First-principles data

Formula & Symmetry & System & Method & Remark & Result \\
\hline
monoclinic ZrO2 & P21/c & S on O's site, charge +1, spin 1/2, on the O site with 3 Zr at a mean 2.09 Å, about C1 symmetry, nucleus: O with 3 Zr at 2.07 to 2.25 Å and 1 S at 2.34 Å, 2.34 Å from the atom with the most spin & r2SCAN on HSE06 geometries & this charge is never the stable one; in a test radical the isotropic part was over 25% off the all-electron value & isotropic ¹⁷O hyperfine coupling a -65.0 MHz; axial ¹⁷O hyperfine coupling b (A∥ = a + 2b) -44.4 MHz \\
monoclinic HfO$_2$ & P2$_1$/c, No. 14 & Si$_{Hf}$-Cu$_{i}$ pair, charge +2, spin 1/2, about C1 symmetry, nucleus: O with 1 Si at 1.80 Å, 1 Cu at 1.96 Å and 2 Hf at 2.26 to 2.31 Å, 1.96 Å from the atom with the most spin & r2SCAN on HSE06 geometries & in a test radical the isotropic part was over 25% off the all-electron value & isotropic ¹⁷O hyperfine coupling a -46.0 MHz; axial ¹⁷O hyperfine coupling b (A∥ = a + 2b) -17.9 MHz \\
rock-salt MgO & - & Ga$_{Mg}$-Sc$_{Mg}$ pair, charge +1, spin 1/2, about C2v symmetry, nucleus: O with 5 Mg at 2.07 to 2.13 Å and 1 Ga at 2.17 Å, 2.17 Å from the atom with the most spin, mean of 2 alike & hybrid DFT (HSE06) & this charge is never the stable one & isotropic ¹⁷O hyperfine coupling a -119 MHz; axial ¹⁷O hyperfine coupling b (A∥ = a + 2b) -11.9 MHz; quadrupole coupling eQVzz/h of ¹⁷O -1.19 MHz; field-gradient asymmetry η 0.07; net spin on the atom (in its Voronoi cell) 0.082 electrons; net s spin on the atom (in its PAW sphere) 0.013 electrons \\
ordered Hf$_{0.5}$Zr$_{0.5}$O$_2$ & Pc, No. 7 & Ta$_{Hf}$-H$_{i}$ pair, polar orthorhombic phase, Hf and Zr in alternate (001) planes, charge +1, spin 1/2, about C1 symmetry, nucleus: O with 1 Ta at 2.08 Å, 2 Zr at 2.13 to 2.26 Å and 1 Hf at 2.30 Å, 2.08 Å from the atom with the most spin & PBEsol on HSE06 geometries & this charge is never the stable one & isotropic ¹⁷O hyperfine coupling a 1.81 MHz; axial ¹⁷O hyperfine coupling b (A∥ = a + 2b) -2.11 MHz; quadrupole coupling eQVzz/h of ¹⁷O -1.48 MHz; net spin on the atom (in its Voronoi cell) 0.020 electrons \\
alpha-Al2O3 & R-3c & C on O's site next to Cl on O's site, charge 0, spin 1/2, about C1 symmetry, nucleus: O with 4 Al at 1.86 to 1.96 Å, 2.69 Å from the atom with the most spin & PBEsol on HSE06 geometries & - & isotropic ¹⁷O hyperfine coupling a -30.1 MHz; axial ¹⁷O hyperfine coupling b (A∥ = a + 2b) -6.21 MHz; quadrupole coupling eQVzz/h of ¹⁷O 2.10 MHz; net spin on the atom (in its Voronoi cell) 0.044 electrons \\
HfSiO4 & I41/amd & Y on Hf's site next to interstitial H, charge +1, spin 1/2, about C1 symmetry, nucleus: O with 1 Si at 1.60 Å, 1 Hf at 2.17 Å and 1 Y at 2.33 Å, 2.55 Å from the atom with the most spin & PBEsol on HSE06 geometries & - & isotropic ¹⁷O hyperfine coupling a -0.99 MHz; axial ¹⁷O hyperfine coupling b (A∥ = a + 2b) -7.24 MHz; quadrupole coupling eQVzz/h of ¹⁷O -2.91 MHz; net spin on the atom (in its Voronoi cell) 0.045 electrons \\
cubic Y$_2$O$_3$ & Ia$\bar{3}$, No. 206 & Ca$_{Y}$-Zr$_{Y}$ pair, charge -1, spin 1/2, on the Y site with 6 O at a mean 2.28 Å and the Y site with 6 O at a mean 2.28 Å, about C1 symmetry, nucleus: O with 1 Zr at 2.15 Å and 3 Y at 2.25 to 2.32 Å, 2.15 Å from the atom with the most spin & r2SCAN on HSE06 geometries & in a test radical the isotropic part was over 25% off the all-electron value & isotropic ¹⁷O hyperfine coupling a -13.8 MHz; axial ¹⁷O hyperfine coupling b (A∥ = a + 2b) -4.78 MHz \\
beta-Ga$_2$O$_3$ & - & F$_{O}$-Ti$_{Ga}$ pair, charge +1, spin 1/2, on the O site with 3 Ga at a mean 1.91 Å and the Ga site with 6 O at a mean 2.00 Å, about C1 symmetry, nucleus: O with 2 Ga at 1.83 to 1.93 Å and 1 Ti at 1.99 Å, 1.99 Å from the atom with the most spin & DD-PBE0 on HSE06 geometries & - & isotropic ¹⁷O hyperfine coupling a 4.96 MHz; axial ¹⁷O hyperfine coupling b (A∥ = a + 2b) -2.48 MHz; quadrupole coupling eQVzz/h of ¹⁷O -3.91 MHz; net spin on the atom (in its Voronoi cell) 0.020 electrons \\